Calculated properties

When VCoNi2Si8 in R-3m (at 6 GPa) is calculated with r2SCAN+SOC, the density of states within about 0.4 eV of the Fermi level is 0.307 states/eV per atom. We ran r2SCAN meta-GGA on TaNbRu2Cu4 in Pmm2 (+1% uniaxial strain along [001]) and found that its lattice constant a is 3.624 Å, its lattice constant b is 3.895 Å, its lattice constant c is 7.757 Å, its density is 11.07 g/cm³, its mean distance to the nearest neighbour is 2.595 Å and its shortest distance from Ta to its first shell of neighbours is 2.533 Å. When cesium scandium cadmium chloride (CsScCdCl$_{6}$) in P312 is calculated with LMBJ (remark: doubtful), the mean electron mass is 6.79 electron masses. We ran rSCAN on Co$_{4}$PdPt$_{3}$ intermetallic in P-6m2 (on the lattice of Co4Ni3Pd) and found that its net moment is 1.09 μB per atom. We ran DFT (PBEsol) on yttrium osmium nickel germanide (Y$_{2}$OsNiGe$_{4}$) in Amm2 (remark: without LO-TO splitting) and found that its top optical phonon is 301 cm⁻¹. When Y$_{4}$Li$_{4}$Se$_{3}$STe$_{4}$ in Pm is calculated with PET-MAD-S 1.6 (machine-learned potential), the volume is 26.3 Å³ per atom. We ran r2SCAN meta-GGA on KPH in P1 (remark: doubtful: this method may have relaxed the cell to another structure than the given one) and found that its mean electron mass is 0.52 electron masses. When L12 VPt$_{3}$ (+3% biaxial strain in the (001) plane, other dimensions held) is calculated with r2SCAN meta-GGA (remark: doubtful), the mean Fermi velocity is 2.853 10⁵ m/s. We ran HSE06 hybrid DFT on lithium lanthanum oxide (LiLaO$_{2}$) in R-3m and found that its volume is 14.3 Å³ per atom. When calcium indium oxide (CaIn$_{2}$O$_{4}$) in I4/mmm is calculated with SCAN, the hole mass (harmonic mean over directions) is 1.595 m_e. When CaMg2Hf9N3 in P-3m1 is calculated with HSE06 hybrid DFT (remark: doubtful: it includes the strain energy of another functional's geometry), the energy of formation is -0.55 eV per atom. When V$_{2}$Cr$_{2}$Al$_{5}$ intermetallic in Immm (+1% biaxial strain in the (001) plane) is calculated with optPBE-vdW, the density of states within about 0.2 eV of the Fermi level is 0.746 states/eV per atom, the spin polarisation near the Fermi level is -3.14 % and the largest spin moment on one atom is 1.165 μB.